Calculated properties

Within PBEsol on HSE06 geometries, the Sc–N complex (Sc_Zr–N_O) in m-ZrO2 (charge +1, spin 1/2, on the O site with 3 Zr at a mean 2.09 Å, about C1 symmetry, nucleus: Sc with 6 O at 2.06 to 2.27 Å and 1 N at 2.13 Å, part of the defect, 2.13 Å from the atom with the most spin) (remark: transition-metal guests' couplings missed their lab check) is found to have a ⁴⁵Sc isotropic hfc constant of -4.45 MHz and an axial ⁴⁵Sc HFC parameter b (A∥ = A_iso + 2b) of 1.40 MHz.

A Sc atom occupying a Hf lattice site in ordered Hf0.5Zr0.5O2 in Pc (polar orthorhombic phase, Hf and Zr in alternate (001) planes, charge +1, spin 1, about C1 symmetry, nucleus: Sc with 7 O at 2.08 to 2.25 Å, part of the defect, 2.15 Å from the atom with the most spin) was studied in HSE06 (remark: transition-metal guests' couplings missed their lab check; a lower, rearranged state exists), where its ⁴⁵Sc isotropic hfc constant equals -12.2 MHz and its axial ⁴⁵Sc HFC parameter b (A∥ = A_iso + 2b) equals 0.41 MHz.

Lu on Hf's site next to Sc on Hf's site in monoclinic HfO2 in P21/c (charge -1, spin 1/2, about C1 symmetry, nucleus: Sc with 7 O at 2.06 to 2.25 Å, part of the defect, 2.1 Å from the atom with the most spin) was studied in HSE06 (remark: transition-metal guests' couplings missed their lab check; this charge is never the stable one), where its ⁴⁵Sc isotropic hfc constant equals -15.0 MHz and its axial ⁴⁵Sc HFC parameter b (A∥ = A_iso + 2b) equals 0.46 MHz.

The vacancy–Sc complex (V_C–Sc_Si) in 4H-SiC in P63mc (4H polytype, charge -2, spin 1/2, on the hexagonal site of C and the quasi-cubic site of Si, about Cs symmetry, nucleus: Sc with 4 C at 2.18 to 2.95 Å, part of the defect and with the most spin) was studied in r2SCAN on HSE06 geometries (remark: transition-metal guests' couplings missed their lab check), where its ⁴⁵Sc isotropic hfc constant equals 47.2 MHz and its axial ⁴⁵Sc HFC parameter b (A∥ = A_iso + 2b) equals 27.6 MHz.

The vacancy–Sc complex (V_Mg–Sc_Mg) in MgO (charge +2, spin 3/2, about C2v symmetry, nucleus: Sc with 6 O at 2.05 to 2.17 Å, part of the defect, 3.57 Å from the atom with the most spin) was studied in PBEsol on HSE06 geometries (remark: transition-metal guests' couplings missed their lab check), where its ⁴⁵Sc isotropic hfc constant equals -0.40 MHz and its axial ⁴⁵Sc HFC parameter b (A∥ = A_iso + 2b) equals 0.14 MHz.

The Sc–B complex (Sc_Al–B_Al) in AlN (charge -1, spin 1/2, about C1 symmetry, nucleus: Sc with 5 N at 2.08 to 2.86 Å, part of the defect and with the most spin) was studied in PBEsol on HSE06 geometries (remark: transition-metal guests' couplings missed their lab check; the orbital term is left out, and may be large), where its ⁴⁵Sc isotropic hfc constant equals 35.6 MHz and its axial ⁴⁵Sc HFC parameter b (A∥ = A_iso + 2b) equals 16.6 MHz.